DFT results

Q: What does DFT (PBE) give for Ta5P6 [P63/mcm] (+3% uniaxial strain along [11-20])?
A: The atomic volume is 17 Å3/atom.

Q: What does DFT (PBE) give for Pb2AlNbO6 [P4/mmm] (+2% biaxial strain in the (100) plane, other dimensions held)?
A: The theoretical minimum direct band gap is 1.104 eV.

Task: estimate the DFT (PBE) result for CoFe2MnNi8 [P4/mmm, no. 123].
Answer: cell parameter a 3.543 angstrom, c lattice constant 10.70 angstrom, density 8.599 g cm⁻³, mean nearest-neighbour (NN) spacing 2.494 angstrom, shortest bond length from Fe to its first coordination sphere 2.490 angstrom and distance from Fe to its farthest first-shell neighbor 2.514 angstrom

Task: estimate the PBE+D3(BJ) result for ReSSe [P3m1, no. 156].
Answer: C33 70.16 GPa and C44 22.15 GPa